DFT (LDA) predicts that Ge2P3SbZn2 (space group C2) has a harmonic average of the effective mass of holes over crystal directions of 0.135 m0.
DFT-PBEsol predicts that rhombohedral elemental bismuth (space group R-3m) (biaxially strained by -1.6% in the (11-20) plane) has a lowest optical-branch frequency at the BZ center (negative for an imaginary mode) of 59.54 cm-1.
PET-OMAD-S (machine-learned potential) predicts that In3YSb2Te6 (space group Cm) has a Voigt–Reuss–Hill shear modulus of 13.46 GPa, a Young's modulus (Voigt–Reuss–Hill average) of 34.84 GPa, a highest phonon frequency at q = 0 for the cell used in the calculation of 155.9 cm-1, a mixing energy relative to InYTe2 and InSbTe2 in the R3m structure of 15.27 meV/atom, a Poisson's ratio from the Hill-averaged bulk and shear moduli of 0.294 and a longitudinal wave speed cL in a polycrystal of 2.727 km/s.
DFT-PBEsol gives AgSn (space group Pmma) a ρ of 8.901 g cm⁻³, a mean nearest-neighbor separation of 2.971 Å, an a-axis lattice constant of 5.126 Å, a cell parameter along the b axis of 3.207 Å, a c of 5.143 Å and a Sn-site bond length averaged over the 12 nearest neighbours of 3.118 Å.
PET-MAD-S 1.6 (machine-learned potential) gives TiMo2Al (space group Ama2) a formation energy from the elements of -0.30 eV atom⁻¹.
DFT-PBEsol gives C6MoRuSi4 (space group P3m1) a mean atomic volume of 11.0 Å³/atom.
DFT-r2SCAN gives Cs5K3S2Se2 (space group Cm) (+2.4% uniaxial strain along [100]) a distance from S to its farthest first-shell neighbor of 3.601 Å and a mean strain normal to the load axis of -0.885 %.
DFT-r2SCAN predicts that Cd4Co (space group I4/m) (biaxially strained by +2.25% in the (001) plane) (remark: doubtful) has a mean atomic volume of 19.4 Å³/atom.